Calculated properties

Crystal; Case; Theory; Remark; 0 K thermochemical threshold energy [eV]
the gas-phase dissociative ionization e⁻ + IrCp(CNMe) → IrCp + CNMe⁺ + 2 e⁻; CNMe: methyl isocyanide; B2GP-PLYP-D3(BJ)//ωB97X-D3(BJ); "not checked against measurements; a ground state's spin is unsure"; 14.37
gas-phase ion-pair formation e⁻ + Al(OiPr)3 → Al(OiPr)2⁻ + OiPr⁺ (rearranged) + e⁻; -; PBE0-D3(BJ)//ωB97X-D3(BJ); not checked against measurements; 8.92
I-loss channel forming GeFI⁻ in DEA to gaseous GeFI2; -; CCSD(T)//ωB97X-D3(BJ); not checked against measurements; -0.63
gas-phase ion-pair formation e⁻ + Mo(NtBu)(NH2)2 → Mo(NtBu)(NH2)⁺ + NH2⁻ + e⁻; -; PBE0-D3(BJ)//ωB97X-D3(BJ); "not checked against measurements; a ground state's spin is unsure"; 9.19
gas-phase dissociative electron attachment e⁻ + 1,3-C4F6 → CF2CFCCF2 + F⁻; parent molecule: hexafluoro-1,3-butadiene; r2SCAN-D4//ωB97X-D3(BJ); not checked against measurements; 1.08
ion-pair production in the gas phase (e + MnOCl → MnO⁺ + Cl⁻ + e); -; ωB97M-V//ωB97X-D3(BJ); "not checked against measurements; spin-contaminated"; 8.77
gas-phase dissociative electron attachment e⁻ + SiH2(NMe2)2 → SiH(NMe2)2⁻ + H; -; CCSD(T)//ωB97X-D3(BJ); not checked against measurements; 2.86
gas-phase dissociative electron attachment e⁻ + GeCl2(NMe2) → GeCl(NMe2) + Cl⁻; -; r2SCAN-D4//ωB97X-D3(BJ); not checked against measurements; -1.37
gas-phase electron–AlF3(C2H4) collision process yielding the AlF2(C2H4)⁺ fragment ion, a neutral F atom and 2 free electrons; -; PBE0-D3(BJ)//ωB97X-D3(BJ); not checked against measurements; 13.47
gas-phase dissociative ionization e⁻ + WO(OMe) → WO + OCH3⁺ (rearranged) + 2 e⁻; -; B2GP-PLYP-D3(BJ)//ωB97X-D3(BJ); "not checked against measurements; a ground state's spin is unsure"; 11.61
EI fragmentation AlF3(C2H4) + e⁻ → [C2H4]⁺ + AlF3 + 2e⁻ (gas phase); -; PBE0-D3(BJ)//ωB97X-D3(BJ); not checked against measurements; 10.94
gas-phase dissociative ionization e⁻ + AlMe(OSiH3) → Al(OSiH3)⁺ + CH3 + 2 e⁻; -; CCSD(T)//ωB97X-D3(BJ); not checked against measurements; 10.25
gas-phase ion-pair formation e⁻ + nOctSH → CH3CH2CH2CH2CH2CH2CH2CHSH⁺ + H⁻ + e⁻; parent molecule: 1-octanethiol; r2SCAN-D4//ωB97X-D3(BJ); not checked against measurements; 9.74
gas-phase ion-pair formation e⁻ + MoO(OMe) → MoO⁻ + OCH3⁺ (rearranged) + e⁻; -; PBE0-D3(BJ)//ωB97X-D3(BJ); "not checked against measurements; a ground state's spin is unsure"; 10.77
the gas-phase dissociative ionization e⁻ + IrCp(CO)(NCMe) → Ir(CO)(NCMe) + Cp⁺ + 2 e⁻; NCMe: acetonitrile; B2GP-PLYP-D3(BJ)//ωB97X-D3(BJ); not checked against measurements; 11.52
gas-phase dissociative electron attachment e⁻ + nPrNH2 → nPr⁻ + NH2; parent molecule: propylamine; B2GP-PLYP-D3(BJ)//ωB97X-D3(BJ); not checked against measurements; 3.63
SiH3 + F⁺ + 2e⁻ channel in the electron ionization of gas-phase SiH3F; -; ωB97M-V//ωB97X-D3(BJ); not checked against measurements; 23.88
gas-phase dissociative ionization e⁻ + Zn(allyl)2 → Zn(allyl) + allyl⁺ + 2 e⁻; -; B2GP-PLYP-D3(BJ)//ωB97X-D3(BJ); not checked against measurements; 10.30
the gas-phase dissociative electron attachment e⁻ + (CF3)2CHOH → CF3CHCF3 + OH⁻; parent molecule: hexafluoroisopropanol; PBE0-D3(BJ)//ωB97X-D3(BJ); not checked against measurements; 2.33
gas-phase ion-pair formation e⁻ + P(OMe)2 → P(OMe)⁺ + OCH3⁻ + e⁻; -; PBE0-D3(BJ)//ωB97X-D3(BJ); not checked against measurements; 10.08
SiHI + Br⁺ + 2e⁻ channel in the electron ionization of gas-phase SiHBrI; -; ωB97M-V//ωB97X-D3(BJ); not checked against measurements; 14.18
gas-phase dissociative electron attachment e⁻ + ZnH(SiMe3) → Zn(SiMe3)⁻ + H; -; B2GP-PLYP-D3(BJ)//ωB97X-D3(BJ); not checked against measurements; 2.30
the gas-phase dissociative ionization e⁻ + SiCl2BrI → SiClBrI + Cl⁺ + 2 e⁻; -; B2GP-PLYP-D3(BJ)//ωB97X-D3(BJ); not checked against measurements; 17.29
the gas-phase dissociative electron attachment e⁻ + ZrCl3(StBu) → ZrCl2(StBu)⁻ (rearranged) + Cl; -; B2GP-PLYP-D3(BJ)//ωB97X-D3(BJ); "not checked against measurements; a ground state's spin is unsure"; 3.77